Simulation summary

With r2SCAN, we obtain for the (0001) facet of Zr<sub>2</sub>B<sub>3</sub>H (space group No. 166) a γ<sub>surf</sub> of 1.01 J/m2. With r2SCAN, we obtain for the (100) facet of HfTmN<sub>2</sub> (space group No. 227) a γ<sub>surf</sub> of 1.54 J/m2. Calculations on the (0001) facet of Mg<sub>32</sub>TeSe<sub>25</sub>S<sub>6</sub> (space group No. 156) with r2SCAN yield a γ<sub>surf</sub> of 0.61 J/m2. Calculations on the (012) facet of ordered Ta<sub>1.5</sub>Nb<sub>0.5</sub>Ni (space group No. 65) (ISPIN = 1) with r2SCAN yield a γ<sub>surf</sub> of 2.94 J/m2. With r2SCAN, we obtain for the (100) surface of orthorhombic SrSnO3 (space group Pnma) a γ<sub>surf</sub> of 1.42 J/m2. With r2SCAN, we obtain for the (051) surface of Co2Ni (space group Immm) a γ<sub>surf</sub> of 2.46 J/m2. With r2SCAN, we obtain for the (001) facet of Hf<sub>3</sub>GeSi<sub>5</sub> (space group No. 22) a γ<sub>surf</sub> of 1.89 J/m2. With r2SCAN, we obtain for the (011) facet of Ga<sub>6</sub>CdMg<sub>16</sub>PbAg<sub>8</sub>S<sub>32</sub> (space group No. 16) (remark: may be polar) a γ<sub>surf</sub> of 0.59 J/m2. Calculations on the (121) facet of KBiO<sub>5</sub>S (space group No. 82) with r2SCAN (remark: perhaps lowered by a distortion) yield a γ<sub>surf</sub> of 0.16 J/m2. With r2SCAN, we obtain for the (101) facet of Li<sub>2</sub>O (lithia) (space group No. 136) a γ<sub>surf</sub> of 0.92 J/m2. Calculations on the (11-20) facet of InF<sub>3</sub> (indium(III) fluoride) (space group No. 167) with r2SCAN yield a γ<sub>surf</sub> of 0.85 J/m2. Calculations on the (001) facet of Ta<sub>2</sub>Te (space group No. 129) with PBEsol yield a γ<sub>surf</sub> of 0.11 J/m2. Calculations on the (103) surface of Ta3VP4 (space group Pmm2) with r2SCAN yield a γ<sub>surf</sub> of 2.44 J/m2. With r2SCAN+rVV10, we obtain for the (110) facet of Cu<sub>2</sub>NaSbS<sub>4</sub> (space group No. 82) (remark: may be polar) a γ<sub>surf</sub> of 0.47 J/m2. With r2SCAN, we obtain for the (011) surface of MnGaO3 (space group P-1) a γ<sub>surf</sub> of 0.88 J/m2. Calculations on the (310) facet of Cd<sub>2</sub>MgSe<sub>3</sub> (space group No. 36) with r2SCAN+rVV10 yield a γ<sub>surf</sub> of 0.48 J/m2.